Calculated properties

Formula & Symmetry & Case & Functional & Remark & Phonon MFP Λ at κ$_{cum}$/κ$_{L}$ = 50% [nm] \\
\hline
ZnInGaO$_{4}$ (IGZO) & R3m & Al$_{\mathrm{Ga}}$ defect, BTE-RTA at 300 K, ordered configuration, neutral defect density 1 × 10^20 cm^-3 & HSE06 (partly with r²SCAN force constants) + T-matrix and Boltzmann transport & the same calculation in r2SCAN missed its lab check; the real, disordered material conducts heat much less well & 150 \\